TeBr4 (space group C2/c), neutral missing Br atom (VBr) (2-fold site), cell size N_atoms = 30
functional: PBEsol+D3
net μ_spin per cell: 1 μ_B
maximum local spin moment: 0.246 μ_B

Mg2HgSe3 (space group Cc), Tl substituting for Hg, 1 in 6
functional: TM
remark: doubtful: the moment doesn't fit the electron count, so bands are partly filled on this k-mesh
net μ_spin per cell: 0.750 μ_B
maximum local spin moment: 0.161 μ_B